Crystal & Symmetry & System & Functional & Remark & Result & measured \\
\hline
Al$_5$InP$_4$As$_2$ & No. 156 & - & HSE12s & - & calculated E$_g$ 1.17 eV & - \\
Au$_3$Pd & No. 25 & - & DFT-HSE06 & - & calculated E$_g$ 0.00 eV & - \\
La$_2$MgO$_4$ & No. 74 & - & DFT-PBEsol & without LO-TO splitting & ω$_{max}$(Γ) 580 cm⁻¹ & - \\
W3S8O & Cmmm & at 8 GPa & vdW-DF-cx & - & average volume per atom 24.0 Å^3/atom & - \\
Zn2SiO4 & I-42m & at 12 GPa & HSEsol & - & calculated direct band gap 5.406 eV & Zn2SiO4 (willemite, R-3) at ambient pressure: band gap 5.4 eV \\
ilmenite-type sodium manganese trichloride & - & +3% (11$\bar{2}$0) biaxial strain, out-of-plane dimension fixed & r2SCAN+rVV10 & - & highest spin magnetic moment among all atomic sites 4.602 μ_B & - \\
CuCaO$_2$ & No. 123 & under uniaxial strain of -0.75% in the [110] direction & DFT-r2SCAN & - & a 3.823 angstrom; lattice parameter c 3.167 angstrom; mass density 4.865 g cm⁻³; mean nearest-neighbour distance 2.054 angstrom; shortest bond length from O to its first coordination sphere 1.912 angstrom; d$_{max}$ from O to its first coordination shell 1.912 angstrom & unstrained CuCaO2 (tetragonal, P4/mmm): a = 3.85, c = 3.16 Å \\
Ga$_2$Ca & No. 194 & - & DFT-PBEsol & - & average volume per atom 20.4 Å^3/atom & - \\
PbCs$_2$Cl$_2$At$_2$ & No. 139 & at p = 1.5 GPa & DFT-HSE06 & - & calculated E$_g$ 2.90 eV & - \\
Bi$_2$KRbF$_8$ & No. 12 & - & DFT-PBEsol & doubtful & m$_e$* 1.29 mₑ & - \\
CuNi2Si & I4/mcm & on the lattice of PtNi2Si & optB86b-vdW & - & DOS within ~0.4 eV of E$_F$ 0.582 states/eV per atom & - \\
rhombohedral YAl$_2$CNO & R$\bar{3}$m & - & MACE-MPA-0 (machine-learned potential) & - & incompressibility 149 GPa & - \\